Q: What does r2SCAN-L give for A7 elemental antimony (remark: doubtful)?
A: The density of states within about 0.4 eV of the Fermi level is 0.145 states/eV per atom.